DFT results

IrB2 (Pmmn)
functional: TPSS
ΔH_f: -0.1 eV atom⁻¹

orthorhombic Cu2InSn (Cmmm, No. 65)
functional: DFT-r2SCAN
ΔH_f: 0.2 eV atom⁻¹

cubic SrCrF6 (Fm-3m, No. 225)
functional: SCAN
remark: doubtful: it includes the strain energy of another functional's geometry
ΔH_f: -3.3 eV atom⁻¹

monoclinic Ni2Ag2Cu3Al3 (Cm, No. 8)
functional: DFT-PBEsol
ΔH_f: -0.1 eV atom⁻¹

LiHg2AlSe4 (I-42m)
functional: DFT-HSE06
remark: doubtful: it includes the strain energy of another functional's geometry
ΔH_f: -0.8 eV atom⁻¹

Au4Ga3Sb (I4/mmm)
functional: BEEF-vdW
remark: doubtful: it includes the strain energy of another functional's geometry
ΔH_f: -0.1 eV atom⁻¹

tetragonal Ta4V3W (P4/mmm, No. 123)
functional: DFT-r2SCAN
ΔH_f: 0.0 eV atom⁻¹

cubic Sc3CrN (Pm-3m, No. 221)
functional: DFT (LDA)
remark: not the ground state; doubtful: it includes the strain energy of another functional's geometry
ΔH_f: -0.6 eV atom⁻¹